DFT results

Task: estimate the r2SCAN+rVV10 result for the reaction O-H* + Ru(EtCp)(NC4H4) → O-Ru(NC4H4)* + EtCpH (Ru(EtCp)(NC4H4) = (ethylcyclopentadienyl)(pyrrolyl)ruthenium) on a-SiO$_{2}$ with a surface OH coverage of 4.1 per nm² (lateral cell area: 1.45 nm²) (remark: this method missed its lab check on barriers; a lower path may exist; one patch of a glass that a learned potential made; the adsorbed and transition states count from slightly different forms of the surface; the reference surface relaxed to a lower form; the slab has a lower form).
Answer: transition-state energy relative to the adsorbed state 1.91 eV

Q: What does optB88-vdW//r2SCAN+rVV10 give for the reaction O-H* + Hf(MeCp)2Me(OMe) → O-Hf(MeCp)2Me* + MeOH (Hf(MeCp)2Me(OMe) = methoxo(methyl)bis(methylcyclopentadienyl)hafnium) on β-phase Si$_{3}$N$_{4}$(0001) covered by 6.0 OH and 6.0 NH per nm² (lateral cell area: 1.50 nm²) (remark: r2SCAN+rVV10 missed its lab check on barriers; the slab has a lower form)?
A: The transition-state energy relative to the adsorbed state is 0.78 eV and the saddle-point energy relative to the isolated reactants is -0.49 eV.